First-principles data

| Formula | Space group | Case | experimental value | Theory | Remark | Result |
|---|---|---|---|---|---|---|
| discandium carbide | #164 | - | - | AM05 | - | density of electronic states g(E) within roughly 0.2 eV on either side of the Fermi level 0.889 states/eV per atom; average Fermi velocity 2.160 10⁵ m/s |
| BiMgHg | #129 | - | - | GGA-PBE | doubtful | density of electronic states g(E) within roughly 0.2 eV on either side of the Fermi level 0.410 states/eV per atom |
| D022 titanium trialuminide | #139 | - | shear modulus 93 GPa (tI8, polycrystal, average of single-crystal constants), Young's modulus 220 GPa (nanoindentation), C11 217.7 GPa (tetragonal, single crystal), C12 57.7 GPa (tetragonal, single crystal) | GGA-PBEsol | - | density of electronic states g(E) within roughly 0.2 eV on either side of the Fermi level 0.431 states/eV per atom; average Fermi velocity 4.635 10⁵ m/s; shear modulus (VRH average) 92.11 GPa; E_VRH 216.7 GPa; single-crystal elastic constant C11 201.8 GPa; single-crystal elastic constant C12 90.01 GPa |
| Ti2AlN | P63/mmc | +2.4% biaxial strain in the (0001) plane, other dimensions held | - | revPBE | - | density of electronic states g(E) within roughly 0.2 eV on either side of the Fermi level 0.498 states/eV per atom |